Calculated properties

hexagonal TaGeSe₂ in P6₃/mmc, no. 194 was studied in GGA-PBEsol, where its lowest optical phonon at the zone centre (negative if imaginary) equals 15.89 cm⁻¹.
Within PET-OMat-S (machine-learned potential), tetragonal PtIr₄Al₅ in P4/m, no. 83 is found to have a lowest optical phonon at the zone centre (negative if imaginary) of 75.08 cm⁻¹.
HfFePb2O6 in Fm-3m was studied in SevenNet-0 (machine-learned potential), where its lowest optical phonon at the zone centre (negative if imaginary) equals -138.6 cm⁻¹.
Within r2SCAN+D4, monoclinic C₅H₅FAtN in P2₁/m, no. 11 is found to have a lowest optical phonon at the zone centre (negative if imaginary) of 21.06 cm⁻¹, a mean electronic relative permittivity of 3.238 and a long-wavelength refractive index (mean over directions) of 1.800.
tetragonal CsLiHgTe₂ in I-4m2, no. 119 was studied in PET-MAD-S 1.6 (machine-learned potential), where its lowest optical phonon at the zone centre (negative if imaginary) equals 41.05 cm⁻¹.
trigonal GeSi₄C₅ in P3m1, no. 156 was studied in GGA-PBEsol, where its lowest optical phonon at the zone centre (negative if imaginary) equals 130.1 cm⁻¹.
Within rVV10, triclinic C₁₄H₂₀MnN₂S₁₀ in P-1, no. 2 is found to have a lowest optical phonon at the zone centre (negative if imaginary) of 43.49 cm⁻¹.
Within WC, cubic BaIn₃ in Pm-3m, no. 221 is found to have a lowest optical phonon at the zone centre (negative if imaginary) of 30.31 cm⁻¹.
Within rVV10, cubic C₄H₁₂Br₄FeP in F-43m, no. 216 is found to have a lowest optical phonon at the zone centre (negative if imaginary) of 39.46 cm⁻¹.
Within GGA-PBEsol, tetragonal HfPdAg in I4mm, no. 107 is found to have a lowest optical phonon at the zone centre (negative if imaginary) of 131.9 cm⁻¹.
Within MACE-MPA-0 (machine-learned potential), rhombohedral K₅CuAs₂ in R-3m, no. 166 is found to have a lowest optical phonon at the zone centre (negative if imaginary) of 47.86 cm⁻¹.
Within PET-OMat-S (machine-learned potential), orthorhombic WV₃O₈ in Cmmm, no. 65 is found to have a lowest optical phonon at the zone centre (negative if imaginary) of -741.5 cm⁻¹.